Simulation summary

Within r²SCAN, NaNiH3 (Pm-3m) is found to have a mean electron mass of 0.82 m_e.

Within r²SCAN+rVV10, Fr2H2Po (C2/c) is found to have a mean electron mass of 1.30 m_e.

Within r²SCAN, YMoN3 (Ama2) is found to have a mean electron mass of 0.87 m_e.

Within r²SCAN+rVV10, GeF2 (germanium(II) fluoride) (Pnma) is found to have a mean electron mass of 0.98 m_e.

Rb5AgP2 (P63/mmc) was studied in r²SCAN+rVV10, where its mean electron mass equals 0.27 m_e.

Rb2LaSmO4 (P2/m) was studied in r²SCAN, where its mean electron mass equals 0.67 m_e.

Cs2U3(HPO3)4(PO4)2 (C2/m) was studied in r²SCAN+U, where its mean electron mass equals 19.00 m_e.

Within r²SCAN+rVV10, C3H3InO6 (indium(III) formate) (P63) is found to have a mean electron mass of 21.00 m_e.

Within r²SCAN+U, CuFeO3 (R-3) is found to have a mean electron mass of 2.20 m_e.

Within HSE, 2H-tantalum disulphide (P63/mmc) is found to have a mean electron mass of 2.40 m_e.

AgZnF5 (P-1) was studied in r²SCAN, where its mean electron mass equals 2.00 m_e.

KMn2SnBr8 (P-3) was studied in r²SCAN+U+rVV10, where its mean electron mass equals 0.35 m_e.